Computed values

Crystal  Space group  Case  Method  Remark  Result
RhCp(CO)2 adsorbed on Rh(211) precovered with 7.9 O per nm²  -  surface cell area 1.78 nm²  r2SCAN+rVV10//rev-vdW-DF2  the same calculation in rev-vdW-DF2 missed its lab check on clean surfaces; the layer rearranges into a higher form than its reference, and a lower one may exist; an adsorbate's ring lies on the surface, and has nearly left its metal; a bond is so stretched that an adsorbate may be little more than its pieces; it may split as it lands; the slab's lower magnetic state isn't used  ΔE<sub>ads</sub> relative to the clean surface (positive = weaker adsorption) 2.52 eV
zinc-blende Si<sub>0.5</sub>Ge<sub>0.5</sub>  F-43m, cubic  Ni incorporated on the Si sublattice, an ordered alloy, charge +1, spin 1/2, about C3v symmetry, nucleus: Ge with 1 Ni at 2.31 Å and 3 Si at 2.41 Å, 2.31 Å from the atom with the most spin  r2SCAN on HSE06 geometries  sensitive to the k-mesh; rough, as it's sensitive to the k-mesh; the isotropic part lacks core polarization  a<sub>iso</sub>(⁷³Ge) -58.1 MHz; ⁷³Ge dipolar hyperfine constant T (A∥ = a<sub>iso</sub> + 2T) -8.53 MHz
tin–oxygen bond rupture by H<sub>2</sub>O<sub>2</sub> in water, with the oxygen–oxygen bond preserved, for the SnF<sub>3</sub>–OSi(OH)<sub>3</sub> cluster representing tin silicate  -  3 added explicit waters, c(etchant) = 1 mol/L, via initial addition of the new group to the metal  ωB97M-V/SMD//B3LYP-D4  this method missed its lab check; includes the metal's uptake of water; the metal may hold too few waters; forms with a further bridge, which can be much lower, were left out  Gibbs energy ΔG of the post-reactive complex relative to the reactants at infinite separation (25 °C) -94.9 kJ/mol
m-HfO<sub>2</sub>  -  complex formed by In incorporated on the Hf sublattice and N incorporated on the O sublattice, most stable geometry for each charge state  hybrid DFT (HSE06)  not checked against measurements  V<sub>rel</sub> (q = +1, E<sub>F</sub> = VBM) 5.1 Å³; relaxation volume for q = +1, E<sub>F</sub> at the CBM 5.2 Å³
bilayer of BiTeBr (Te-Bi-Br from the bottom) on BiTeBr (Br-Bi-Te from the bottom) in AcB CbA stacking  -  site order: bottom to top, uppercase = anion  HSE06 on r2SCAN+rVV10 geometries  not checked against measurements  theoretical bandgap energy 1.83 eV
silicon (100)-(2×1) surface with one OH group and one hydrogen atom per dimer and the groups lined up on one side of the row  -  band of the Hf-O stretch of O bonded to Hf and Si (mixed with the motion of the slab's own bonds; Si-O stretch of O bonded to Hf and Si; one mode per cell) at the reacting site before the step O-H* + O-HfCl3* → (O)2HfCl2* + HCl (earlier: HfCl4 binds at O-H and loses Cl as HCl), cell area 1.2 nm²  rev-vdW-DF2  -  d<sub>avg</sub> of the bonds involved in the stretching mode 1.930 Å
SiMe3(NMe2) adsorbed on bare IrO2(110)  -  coverage 0.83 per nm², reacted: split into SiC4H12N (on Ir and O) and CH3 (on Ir), 1 Si-C bond opened  r2SCAN+rVV10  this method missed its lab check; the thin slab distorts; other products may be lower  ΔE<sub>ads</sub>, reactive, from the gas phase (exothermic < 0) -5.70 eV
the reaction RuCl2(CO)3* → RuCl(CO)3* + Cl* on Ru(0001) precovered with 15.7 Zn per nm²  -  1.02 nm² cell  harmonic transition-state theory on RPBE//rev-vdW-DF2  it may split as it lands; may be too fast, as any rise to the separated fragments isn't counted  log10 k<sub>f</sub>(200 °C) in s⁻¹ 10.1; log10 k<sub>f</sub>(300 °C) in s⁻¹ 10.6; log10 k<sub>f</sub>(400 °C) in s⁻¹ 11.0
AlCl2I adsorbed on Al-terminated D023-ZrAl3(110)  -  -  optB88-vdW//rev-vdW-DF2  the same calculation in rev-vdW-DF2 missed its lab check  adsorption energy E<sub>ads</sub> (negative = bound) -2.32 eV; E<sub>form</sub> using solid Al and HCl, HI and H<sub>2</sub> gases as references -5.48 eV
zinc-blende GaAs  F-43m, cubic  Hf incorporated on the Ga sublattice, charge 0, spin 1/2, about D2 symmetry, nucleus: Ga with 4 As at 2.44 to 2.46 Å, 4.07 Å from the atom with the most spin, mean of 4 alike  r2SCAN on HSE06 geometries  another electronic state than HSE06's  Voronoi atomic spin population ρ 0.023 electrons
amorphous In-Ga-Zn oxide (In:Ga:Zn = 3:1:1)  -  O atom (bonded to 2 In, 1 Ga and 1 Zn; to 1 In, 1 Ga and 1 Zn without the defect; 3.42 Å from the defect) at interstitial H (charge -1; as a hydroxyl; nearest metals Ga at 2.4 Å, Zn at 2.5 Å, In at 2.6 Å, In at 2.8 Å and In at 2.9 Å)  DFT (r2SCAN)  such values missed their lab check; a learned potential made the glass; it may ionize in a larger cell; metals trap two of the electrons, and in HSE06 such forms are almost never as stable as charge +1; includes a lasting rearrangement of the glass  ¹⁷O C_Q 4.03 MHz; quadrupolar asymmetry parameter η<sub>Q</sub> 0.69
β-Si3N4(0001) with 6.0 NH2 and 6.0 NH per nm²  -  band of the wag of NH2 bonded to Hf and Si (mixed with the twist of NH2 bonded to Hf and Si; the highest in wavenumber of 3 such; one mode per cell) at the reacting site before the step N-H* + N-HfCl3* → (N)2HfCl2* + HCl (earlier: HfCl4 binds at N-H and loses Cl as HCl), 1.5 nm² cell  r2SCAN+rVV10  not checked against measurements  IR intensity per cell with the field normal to the surface 33 km/mol